DFT results

When the Ti-Ru-Rh-Al compound Ti2Ru4RhAl3 (P4mm) (-0.75% equibiaxial strain in (110)) is calculated with PET-OMAD-S (machine-learned potential), the strain energy E_s is 1.840 meV/atom and the mean in-plane normal stress in the tension-positive convention is -2.983 GPa.

When SnPbSSe (R3m) (+1.6% biaxial (0001) strain at constant perpendicular cell length) is calculated with PET-MAD-S 1.6 (machine-learned potential), the strain energy E_s is 4.661 meV/atom and the mean in-plane normal stress in the tension-positive convention is 1.679 GPa.

When ordered W0.25Mo0.75Te2 (Imm2) (-1% equibiaxial strain in (010)) is calculated with rev-vdW-DF2 (remark: doubtful), the strain energy E_s is 2.523 meV/atom.

We ran PET-OMAD-S (machine-learned potential) on ordered Ga0.5Al0.5P0.5As0.5 (R3m) (-0.5% equibiaxial strain in (11-20)) and found that its strain energy E_s is 0.465 meV/atom and its mean in-plane normal stress in the tension-positive convention is -0.722 GPa.

We ran PET-OMat-S (machine-learned potential) on the hafnium zirconium nitride HfZr2N3 (P2_1/m) ([100] axis strained uniaxially by +1%) and found that its strain energy E_s is 1.043 meV/atom and its axial stress under uniaxial loading (tensile positive) is 2.799 GPa.

We ran rigid-ion Morse (force field) on rutile GeO2 (P42/mnm) (+1% biaxial strain in the (001) plane, other dimensions held) and found that its strain energy E_s is 3.480 meV/atom and its mean in-plane normal stress in the tension-positive convention is 5.739 GPa.

We ran DFT (PBE) on ordered Mg0.5Cd0.5Se (P3m1) (+1.5% equibiaxial strain in (11-20)) and found that its strain energy E_s is 2.474 meV/atom and its mean in-plane normal stress in the tension-positive convention is 1.020 GPa.

When the La-Sc-In compound La2ScIn9 (P-3m1) (+3% equibiaxial strain in (0001)) is calculated with DFT (PBEsol) (remark: doubtful), the strain energy E_s is 13.91 meV/atom.

When Ba2ScNbO6 (P4/mmm) (+3% uniaxial strain along [110]) is calculated with DFT (r2SCAN), the strain energy E_s is 9.528 meV/atom and the axial stress under uniaxial loading (tensile positive) is 7.382 GPa.

When the Fe-Ni compound Fe3Ni2 (Fmmm) (-0.5% equibiaxial strain in (001)) is calculated with MACE-MPA-0 (machine-learned potential), the strain energy E_s is 0.538 meV/atom and the mean in-plane normal stress in the tension-positive convention is -1.500 GPa.

We ran MEAM (force field) on the Mg-Li compound MgLi2 (Fd-3m) (+1% equibiaxial strain in (001)) and found that its strain energy E_s is 0.299 meV/atom and its mean in-plane normal stress in the tension-positive convention is 0.231 GPa.

We ran DFT (PBEsol) on AlGaO3 (R-3) (+3% biaxial strain in the (0001) plane, other dimensions held) (remark: doubtful) and found that its strain energy E_s is 27.32 meV/atom.

We ran rigid-ion Morse (force field) on ZnMgSiO4 (Imma) (+1.6% equibiaxial strain in (001)) and found that its strain energy E_s is 2.737 meV/atom and its mean in-plane normal stress in the tension-positive convention is 2.711 GPa.

We ran PET-OMat-S (machine-learned potential) on RuK2Cl3Br3 (R3m) (+1% equibiaxial strain in (0001)) and found that its strain energy E_s is 0.393 meV/atom and its mean in-plane normal stress in the tension-positive convention is 0.202 GPa.

We ran PET-OMat-S (machine-learned potential) on the ruthenium cobalt nickel silicide RuCo2NiSi8 (Cm) (+2% [001] uniaxial strain, lateral dimensions fixed) and found that its strain energy E_s is 3.586 meV/atom and its axial stress under uniaxial loading (tensile positive) is 4.069 GPa.

When ordered Cd0.5Hg0.5S0.5Se0.5 (Pmm2) (+3.6% equibiaxial strain in (001)) is calculated with RPBE, the strain energy E_s is 8.962 meV/atom and the mean in-plane normal stress in the tension-positive convention is 1.332 GPa.